DFT-r2SCAN predicts that iron-site molybdenum (MoFe) in Zr5Fe2Pd (space group I4/mcm, No. 140) (1 in every 8 substituted) has a cell length a of 7.304 Å, a c of 11.26 Å, a ⟨dNN⟩ (dopant site, 9-fold coordination) of 2.808 Å and a volume change per atom of 1.120 %. DFT-r2SCAN gives K2N2F (space group C2/m) a cell length a of 6.946 Å, a unit cell dimension b of 3.785 Å, a c of 7.543 Å, a mass density of 2.270 g/cc, an average nearest-neighbour interatomic distance of 2.065 Å and an angle between the a and c axes of the conventional cell of 112.6 deg. DFT-PBEsol predicts that Pb7S5Se2 (space group I4/mmm, No. 139) has a cell length a of 4.218 Å and a c of 41.70 Å. DFT-PBEsol predicts that Cs2NaVF6 (space group R-3m, No. 166) has a cell length a of 6.225 Å and a c of 30.34 Å. In experiments on it, a = 6.267, c = 30.4 Å (12L elpasolite, Cs2NaCrF6 type).